Calculated properties

At the vdW-DF3-opt2 level, Bi<sub>2</sub>In<sub>2</sub>Au<sub>3</sub>AgSn<sub>2</sub> in P3m1 (remark: doubtful: it includes the strain energy of another functional's geometry) shows an energy relative to the composition-weighted average of SnAu<sub>2</sub>InBi and SnAg<sub>2</sub>InBi in their P3m1 forms of 8.404 meV atom⁻¹.